Computed values

We ran PBEsol on HSE06 geometries on a defect pair of Y on the Hf site and interstitial H in zircon-type hafnium orthosilicate (charge +1, spin 1/2, about C1 symmetry, nucleus: O with 1 Si at 1.68 Å, 1 Hf at 2.18 Å and 1 Y at 2.63 Å, with the most spin) and found that its ¹⁷O isotropic hyperfine coupling constant is -23.0 MHz, its anisotropic ¹⁷O hyperfine coupling constant b (A∥ = a + 2b) is -51.6 MHz, its e²qQ/h for ¹⁷O is -4.35 MHz and its spin-up minus spin-down electron count in the atom's Voronoi cell is 0.339 electrons.
When a W atom (in F5W; bonded to 5 F, and to N of the surface) of the adsorbed product of the step WF6 → WF5* + F* on clean TiN(100) (surface coverage 0.86 nm⁻²) is calculated with RPBE ΔSCF on r2SCAN+rVV10 geometries (remark: its lab check passed, but had no case like this; the program warned about the relaxation's electronic state; its calibration, in a metal, may not carry over; the product may have lower forms; about the mean of a spin-split line; less sure for a transition metal in a compound), the BE(W 4f7/2) relative to the Fermi edge with single-line experimental calibration is 32.87 eV.
When a defect pair of a substitutional Pt atom and a substitutional Zn atom in diamond cubic silicon (Fd$\bar{3}$m, no. 227) (charge -1, spin 1/2, about Cs symmetry, nucleus: Si with 3 Si at 2.33 to 2.35 Å and 1 Zn at 2.35 Å, 3.9 Å from the atom with the most spin) is calculated with HSE06 (remark: sensitive to the k-mesh), the spin-up minus spin-down electron count in the atom's Voronoi cell is 0.058 electrons, the N$_s$↑ − N$_s$↓ in the atom's PAW sphere is 0.006 electrons and the p-orbital spin population in the atom's PAW sphere is 0.024 electrons.
We ran PBEsol ΔSCF on r2SCAN+rVV10 geometries on an N atom (bonded to 2 C and Si, and to In of the surface) of intact adsorbed SiMe3(NMe2) on clean bixbyite In$_2$O$_3$(111) surface (surface coverage 0.56 nm⁻²) (remark: not checked against measurements) and found that its ΔBE(N 1s) vs. N bonded to 2 C and 1 Si in Me3SiNMe2(g) is 0.84 eV.
We ran ωB97M-V/SMD//B3LYP-D4 on the aqueous oxidation of the Ge-Ge bond of Ge(OH)2-Ge on an edge of a ten-atom cage cut from germanium and capped with H, as on a (100) face (a cluster model of germanium) by H2O2 (3 extra explicit waters, c(etchant) = 1 mol/L, oxidation in one step) (remark: this method missed its lab check) and found that its electronic energy change on forming the reactant complex from the isolated reactants is -55.0 kJ mol⁻¹, its electronic energy of the transition state relative to the separated reactants (2 Ge-O bonds form, Ge-Ge breaks and O-O breaks) is 72.8 kJ/mol and its relative electronic energy of the product complex (separated reactants set to zero) is -421.6 kJ mol⁻¹.
We ran HSE06 ΔSCF on an O atom (bonded to 3 Hf at 2.06 to 2.12 Å; 3.3 Å from the defect's centre; 1.8 Å into the amorphous HfO2 from the interface) at interstitial O (charge -2; 1.1 Å into the amorphous InGaZnO4 from the interface) in a stack of amorphous InGaZnO$_4$ capped with amorphous HfO$_2$ (remark: atoms' shifts narrowly missed their lab check; one small model of the interface; includes a wider rearrangement of the stack; atoms move off their sites) and found that its O 1s core-level shift relative to the same atom in the defect-free structure is -0.45 eV.
When the reaction Si-N + HBr → Si-Br + H-N of one molecule with one Si-N bond in amorphous phase of Si$_4$O$_5$N$_2$ (for one typical Si–N bond of length 1.73 Å, Si bound to 3 O and 1 N, departing N bound to 3 Si, Si–N–Si angles of 111° and 117° to this bond) is calculated with r2SCAN on r2SCAN+rVV10 geometries (remark: not checked against measurements; a learned potential made the glass), the pre-reaction complex (PRC) formation energy from the free gas molecule and the empty glass host is -0.10 eV.
When the ligand transfer F* + GeCl4 → Cl* + GeFCl3, which hands Cl to a top La atom (originally bonded to 9 F) on LaF$_3$(0001) (1.33 nm^2 surface supercell) is calculated with r2SCAN+rVV10 (remark: other bonds change too), the zero-point energy correction to the pre-reaction adsorption energy is 0.03 eV and the difference in zero-point vibrational energy between the separated products and the separated reactants is 0.01 eV.
When the cleavage of the Si–Ge bond by aqueous HF$_2$⁻ in the Si(GeH$_3$)(OH)$_2$-GeH$_3$ cluster model of SiGe (1 explicit waters beyond the reactants, c(etchant) = 1 mol/L, associative) is calculated with ωB97M-V/SMD//B3LYP-D4 (remark: this method missed its lab check; with so few waters the separated reactants lie too high, so the etchant seems too reactive), the electronic energy change on forming the reactant complex from the isolated reactants is -49.8 kJ mol⁻¹, the ΔE$_{elec}$ of TS1 (Si-F formation) vs. separated reactants is -15.9 kJ mol⁻¹, the electronic energy of formation of the first intermediate (adduct) from the isolated reactants is -38.5 kJ mol⁻¹, the electronic energy change from the isolated reactants to transition state 2 (Si-Ge bond dissociation) is -23.3 kJ mol⁻¹, the electronic energy of IM2 (bond cleaved, new group attached to the centre) with respect to the isolated reactants is -35.7 kJ mol⁻¹ and the electronic energy of the third transition state (2 hydrogen transfers) with respect to the isolated reactants is -26.7 kJ mol⁻¹.
When a defect pair of O on the N site and Sc on the Al site in wurtzite aluminum nitride (charge -1, atom: O with 3 Al at 1.77 to 1.95 Å and 1 Sc at 2.08 Å, part of the defect) is calculated with r2SCAN, the QTAIM atomic charge of O in the ground state is -1.70 e.
When Rh/Rh(111), single adatom at an A-type step with alternating Rh and Bi edge atoms is calculated with transition-state theory on RPBE with PBEsol's prefactor (remark: the same calculation in r2SCAN+rVV10 missed its lab check on barriers; the adatom is metastable, as it's lower once it enters or rearranges the surface; the added element's arrangement is assumed; the prefactor is assumed, and may be tenfold off), the Γ$_{hop}$ per path on the terrace at 25 °C is 3.8e+10 s⁻¹ and the Γ$_{hop}$ per path on the terrace at 100 °C is 9.6e+10 s⁻¹.
We ran r2SCAN+rVV10 on initially clean amorphous InGaZnO$_4$ with 3.4 O atoms per nm² each replaced by 2 F (1.16 nm^2 surface supercell) (remark: a rebuilt layer, which a real surface needn't reach; one patch of a glass that a learned potential made) and found that its vacuum level offset between the modified and unmodified surfaces (modified minus unmodified), referenced to the bulk-like region of the slab is 0.66 eV.
We ran transition-state theory with Eckart tunneling on PW6B95-D3(BJ)//ωB97X-D3(BJ) on the reaction of SiF$_4$ with H$_2$O$_2$ to form SiF$_3$OOH and HF in the gas phase (remark: the same calculation in ωB97M-V missed its lab check on rates) and found that its base-10 logarithm of the limiting high-pressure rate constant k$_∞$ in cm³ molecule⁻¹ s⁻¹ at 100 °C is -29.7, its base-10 logarithm of the limiting high-pressure rate constant k$_∞$ in cm³ molecule⁻¹ s⁻¹ at 200 °C is -26.3, its base-10 logarithm of the limiting high-pressure rate constant k$_∞$ in cm³ molecule⁻¹ s⁻¹ at 300 °C is -24.0 and its base-10 logarithm of the limiting high-pressure rate constant k$_∞$ in cm³ molecule⁻¹ s⁻¹ at 400 °C is -22.4.
When gadolinium-doped HfO$_2$ in the polar Pca2_1 phase, Gd on 12.5% of cation sites with compensating V_O on 3.12% of O sites (polar-phase (111) in-plane lattice, ε$_∥$ = 0%, this phase in its lowest-energy epitaxial orientation, single quasirandom Hf$_{28}$Gd$_4$O$_{62}$ supercell) is calculated with r2SCAN+rVV10, the mean net Bader charge of Gd is 2.21 e, the mean net Bader charge of Hf is 2.72 e and the mean net Bader charge of O is -1.37 e.
We ran r2SCAN+rVV10 on V_O near the orthorhombic Hf$_{0.5}$Zr$_{0.5}$O$_2$(100)/amorphous SiO$_2$ interface (5.0 Å into the amorphous SiO2 from interface 1, total charge 0, reaction: Si-Si + HF → Si-F + H-Si) (remark: one path at one site in one model; may include a change elsewhere in the stack; not checked against measurements) and found that its energy of the initial state with respect to the neutral site plus free HF is -0.57 eV, its transition-state energy relative to the isolated neutral site and gas-phase HF is 0.69 eV and its final-state energy relative to the isolated neutral site and gas-phase HF is -2.39 eV.
When an O atom (of a hydroxyl; neighbours Ga at 1.91 Å (which has 4 O), Zn at 2.19 Å (4 O), In at 2.37 Å (6 O); H at 0.989 Å; 0.99 Å from the defect) at interstitial H (charge +1; as a hydroxyl; nearest metals Ga at 2.3 Å, Zn at 2.3 Å, Ga at 2.4 Å, Ga at 2.5 Å and In at 2.8 Å) in amorphous indium gallium zinc oxide with an atomic ratio of In:Ga:Zn = 1:4:1 is calculated with HSE06 on r2SCAN geometries (remark: such values missed their lab check; a learned potential made the glass), the ¹⁷O quadrupole coupling C_Q (eQV_zz/h) is -4.71 MHz and the quadrupole asymmetry parameter η is 0.56.
When RhCl3 on MnP-type RhSi(011) (axes b < a < c), Si termination, precovered with 7.6 Cl per nm² (simulation cell of 1.58 nm² in the surface plane) is calculated with r2SCAN+rVV10//rev-vdW-DF2 (remark: the same calculation in rev-vdW-DF2 missed its lab check on clean surfaces; the layer rearranges into a higher form than its reference, and a lower one may exist; an adsorbed state may be short-lived; it may split as it lands), the adsorption energy relative to that on the clean surface (positive = destabilized) is 2.22 eV.
We ran LC-ωPBE-D3(BJ)/SMD//B3LYP-D4 on the aqueous cleavage of the In-O bond of In(OH)2(H2O)-OZn(OH)(H2O)2 (a cluster model of an oxide of In, Ga, Zn or Sn, such as IGZO or ITO) by F⁻ (3 additional explicit water molecules, 1 M etchant, pathway in which the metal first binds the incoming group) (remark: this method missed its lab check; includes the metal's uptake of water; the metal may hold too few waters; forms with a further bridge, which can be much lower, were left out) and found that its ΔG of the first intermediate (bond unbroken, new non-aqua ligand on the metal) vs. separated reactants at 25 °C is -1.1 kJ mol⁻¹, its ΔG(TS2, 2 H transfers) vs. separated reactants at 25 °C is 26.7 kJ mol⁻¹, its Gibbs free energy of the second intermediate (bond intact, new non-water ligand on the metal) relative to the separated reactants at 25 °C is 23.9 kJ mol⁻¹ and its G$_{rel}$ of the 3rd TS (In-O bond-breaking step, T = 25 °C, zero at isolated reactants) is 29.6 kJ mol⁻¹.
When Sb_1 on clean GaN(10$\bar{1}$0) is calculated with transition-state theory on rev-vdW-DF2 with r2SCAN+rVV10's prefactor (remark: the same calculation in r2SCAN+rVV10 missed its lab check on barriers), the hopping rate per path in the easiest direction at 25 °C is 0.081 s⁻¹, the hopping rate per path in the easiest direction at 100 °C is 42 s⁻¹, the hopping rate per path in the easiest direction at 250 °C is 51000 s⁻¹ and the hopping rate per path in the easiest direction at 400 °C is 2.7e+06 s⁻¹.
We ran RPBE//rev-vdW-DF2 on SiH2I2 adsorbed on Si-terminated NbSi2(10-12) precovered with 6.5 Br per nm² (1.53 nm² cell) (remark: the same calculation in rev-vdW-DF2 missed its lab check on clean surfaces; the surface itself rearranges; an adsorbate has partly split; an adsorbed state may be short-lived; it may split as it lands; it binds differently on the clean surface) and found that its adsorption energy relative to that on the clean surface (positive = destabilized) is 0.65 eV.
When a defect pair of a vacant S site and interstitial H in tungstenite (tungsten disulphide) (P6$_3$/mmc, no. 194) (2H polytype, lattice parameters from experiment, C3v defect in the -1 charge state) is calculated with RPBE (remark: the ground state's spin is unsure), the mean separation of the defect's hydrogen atom from 3 neighbouring tungsten atoms is 2.036 angstrom.
We ran r2SCAN on HSE06 geometries on a vacancy of O next to a vacancy of O in ZrSiO4 (I41/amd) (charge +1, spin 1/2, about C2v symmetry, nucleus: Zr with 6 O at 2.11 to 2.23 Å, 2.95 Å from the atom with the most spin) (remark: not checked against measurements) and found that its quadrupolar coupling constant of ⁹¹Zr is -40.3 MHz.
When an SnS-type monolayer of Pb2SeTe (Pb and Se above, Pb and Te below) (relaxed from a polar start) is calculated with LDA (remark: not checked against measurements; it has no polar well), the VB edge position relative to E$_{vac}$ on the upper side is -4.456 eV and the E$_{CBM}$ − E$_{vac}$ (top side) is -3.629 eV.
We ran RPBE//rev-vdW-DF2 on the elementary step cyclo[CCHCHCH(O)CHCH]* + O* -> cyclo[CCCHCH(O)CHCH]* + OH* on the Ir(100) surface (remark: not checked against measurements) and found that its energy of reaction with all species adsorbed separately is -0.15 eV.
We ran LAK with a full core hole on r2SCAN geometries on an O atom (neighbours Zn at 1.92 Å (which has 3 O), Zn at 1.96 Å (4 O), Zn at 2.03 Å (4 O), Zn at 2.06 Å (5 O); 2.75 Å from the defect) at an O vacancy (charge +2; the missing O was bonded to 1 In and 3 Zn; nearest metals In at 2.3 Å, Zn at 2.4 Å, Zn at 2.5 Å, Zn at 2.7 Å and Zn at 3.3 Å) in amorphous In-Zn mixed oxide with a molar In-to-Zn ratio of 1:2 (1 eV line broadening, absolute energy scale set by the measured peak of ZnO) (remark: such values missed their lab check; a learned potential made the glass) and found that its rising-edge energy at 0.25 Mb in the O K-edge absorption spectrum is 531.87 eV, its centroid energy of the O K-edge absorption spectrum between 528 and 548 eV is 538.47 eV, its O K-edge XAS peak position (1st of 2 peaks) is 533.9 eV and its energy of the 2nd of 2 maxima in the oxygen K-edge X-ray absorption spectrum is 540.4 eV.
We ran PBEsol on HSE06 geometries on O on P's site next to O on P's site in zinc-blende InP (F-43m) (charge +1, spin 1/2, about Cs symmetry, nucleus: P with 4 In at 2.56 to 2.57 Å, 6.65 Å from the atom with the most spin, mean of 2 alike) (remark: this charge is never the stable one; the isotropic part lacks core polarization; in a test radical the isotropic part was over 25% off the all-electron value) and found that its isotropic hfcc a(³¹P) is 12.4 MHz and its dipolar ³¹P hyperfine coupling T (A∥ = A$_{iso}$ + 2T) is 4.44 MHz.
We ran binary-encounter-Bethe (BEB) theory on G0W0 levels//ωB97X-D3(BJ) on gaseous GeH(NH2)3 (name: triaminogermane) (remark: this method missed its lab check) and found that its maximum total electron-impact ionization cross section is 12.3 Å².
When aqueous [As(C2H4NO2)2(OH)] (seesaw, singlet, ligand bound by 2 amine N and 1 carboxyl O; ligand, in any protonation state: glycinate) is calculated with ωB97M-V/SMD//B3LYP-D4 with no outer waters, the As–O(carboxyl) Wiberg bond index is 0.61, the As–ligand Wiberg bond order (amine N donor) is 0.43 and the As–OH Wiberg bond index is 0.90.
We ran r2SCAN on an extra Mo atom in amorphous Si4O5N2 (charge 0, mean over cells) (remark: a learned potential made the glass) and found that its Q$_{Bader}$(Mo) at the saddle point of the migration path is 1.06 e and its E$_{strain}$(TS) of the amorphous host, migration is 4.22 eV.
We ran ωB97X-D3(BJ) on the first-order saddle point along the gas-phase silylation pathway from PtCl2(CO)2 + SiHCl3 to Pt(SiCl3)Cl(CO)2 + HCl (2-step reaction in the singlet state, step 2) and found that its imaginary-mode wavenumber (magnitude) is 886 cm⁻¹, its r(Pt–H) for the extra bond linking the two reactants is 1.70 angstrom, its Mayer bond order (MBO) of the additional Pt–H bond linking the reactants is 0.44 and its Hirshfeld charge of the first reactant fragment is 0.01 e.
We ran r2SCAN ΔSCF on a defect pair of F on the O site and Zr on the La site in hexagonal lanthanum(III) oxide (P$\bar{3}$m1, no. 164) (charge +2, on the O site with 6 La at 2.73 Å, atom: F with 5 La at 2.65 to 2.89 Å, 6 O at 2.96 to 3.18 Å and 1 Zr at 3.19 Å, part of the defect) (remark: such values missed their lab check, which had only other elements) and found that its F 1s XPS chemical shift vs. F on the O site (q = +1) is -0.13 eV, its initial-state term of ΔE$_B$(F 1s) (reference: F on the O site, defect charge +1) is -0.12 eV and its core-hole screening contribution to the F 1s binding-energy shift with respect to substitutional F_O with charge +1 is -0.01 eV.
We ran r2SCAN on Gd-substituted wurtzite GaN (33.3% cation-site substitution) ((0001) thin film, in-plane biaxial strain +1%, one Ga$_{32}$Gd$_{16}$N$_{48}$ quasirandom supercell, homogeneous ferroelectric switching along the path through the planar h-BN-like configuration) (remark: the same calculation in r2SCAN+rVV10 missed its lab check; real films switch at far lower fields) and found that its forward-switching intrinsic E$_c$, from the steepest gradient of the energy–polarization path is 27.7 MV/cm and its intrinsic E$_c$ from the steepest slope of the path (backward) is 28.3 MV/cm.